Calculations on tetragonal CdZr (100) [P4/nmm] (t_film = 9.2 Å) with r2SCAN yield a ⟨dNN⟩ of 2.980 Å, a slab thickness between the outermost nuclei of 7.630 Å and a smallest interatomic separation of 2.884 Å. With r2SCAN, we obtain for the (100) surface of SrLaCo [Cmcm] (7.8 Å film) a ⟨dNN⟩ of 2.872 Å, a slab thickness between the outermost nuclei of 7.436 Å and a smallest interatomic separation of 2.251 Å. Calculations on the (110) surface of La4YAu5 [P4/mmm] (5.2 Å film) with r2SCAN yield a ⟨dNN⟩ of 2.981 Å, a slab thickness between the outermost nuclei of 2.841 Å and a smallest interatomic separation of 2.843 Å. With PBEsol, we obtain for the (110) surface of FePd2Au [P4/mmm] (7.8 Å film) a ⟨dNN⟩ of 2.595 Å, a slab thickness between the outermost nuclei of 6.086 Å and a smallest interatomic separation of 2.480 Å. Calculations on a thin film exposing the (110) face of InSb (≈8 Å thick, Sb → P substitution at the outermost Sb sites) with PBEsol yield a ⟨dNN⟩ of 2.743 Å, a geometric thickness (center to center of the outermost atoms) of 7.204 Å and a nearest-neighbour separation between a substitutional atom and the host film of 2.576 Å. Calculations on monoclinic ordered GaP0.75Sb0.25 (010) [Cm] (t_film = 4.0 Å) with HSE06 yield a ⟨dNN⟩ of 2.333 Å, a slab thickness between the outermost nuclei of 3.255 Å and a smallest interatomic separation of 2.289 Å. Calculations on hexagonal InAuHf (11-20) [P-6m2] (t_film = 4.7 Å) with r2SCAN yield a ⟨dNN⟩ of 2.894 Å, a slab thickness between the outermost nuclei of 3.288 Å and a smallest interatomic separation of 2.884 Å. With r2SCAN, we obtain for the (100) surface of UBC [Cmcm] (3.6 Å film) a ⟨dNN⟩ of 1.800 Å, a slab thickness between the outermost nuclei of 1.626 Å and a smallest interatomic separation of 1.590 Å.